{"compound": "diamond cubic Si", "space_group": "Fd-3m", "system": "S on Si's site next to interstitial C, charge +1, spin 1/2, about Cs symmetry, nucleus: Si with 4 Si at 2.35 Å, 5.43 Å from the atom with the most spin, mean of 2 alike", "method": "PBEsol on HSE06 geometries", "remark": "another electronic state than HSE06's", "N↑ − N↓ in the atom's Voronoi cell [electrons]": 0.006}
{"compound": "β-carborundum", "system": "nearest-neighbor O_C–V_Si pair, 3C polytype, charge -1, spin 1/2, about Cs symmetry, nucleus: Si with 4 C at 1.83 to 1.91 Å, 1.83 Å from the atom with the most spin", "method": "HSE06", "N↑ − N↓ in the atom's Voronoi cell [electrons]": 0.006, "s-orbital spin population in the atom's PAW sphere [electrons]": -0.003, "net p-electron spin within the atom's projector augmented-wave sphere [electrons]": -0.008, "atomic d spin population ρd (PAW sphere) [electrons]": 0.010}